Calculated properties

formula & case & theory & remark & ionic polarisation using formal charges [μC/cm²] \\
\hline
Ruddlesden-Popper Sr5Ti4O13 with 1 La for Sr and 1 Na for Sr in 2 formula units & lowest arrangement found, stress-free, space group C2, the ideal Ruddlesden-Popper cell's axes a ≤ b & DFT-LDA & not checked against measurements; functionals disagree on whether it's polar; the cell is polar, so this may be a frozen ferroelectric's response; its symmetry isn't settled; includes local shifts around the defects & 6.2 \\